Calculated properties

At the PET-OMat-S (machine-learned potential) level, As on the Se site (As_Se) in BaNiSe2 in R-3m (sublattice concentration 1/16) shows a substitution energy of 0.94 eV.
According to DFT-LDA, Pb on the Sb site (Pb_Sb) in chalcostibite CuSbS2 (sublattice concentration 1/8) (remark: doubtful: it includes the strain energy of another functional's geometry) has a substitution energy of -0.05 eV.
At the vdW-DF level, Cd on the In site (Cd_In) (next to 3 In and 11 Li) in Li5In4 in P-3m1 (sublattice concentration 1/16) (remark: doubtful: it includes the strain energy of another functional's geometry) shows a substitution energy of -0.09 eV.
At the PET-OMat-S+D3(BJ) (machine-learned potential) level, P on the S site (P_S) in In2Ga2SSe3 in P3m1 (sublattice concentration 1/4) shows a substitution energy of 1.29 eV.